SrZn2F6 [P-31m] by SOGGA => ΔE<sub>f</sub> -2.80 eV per atom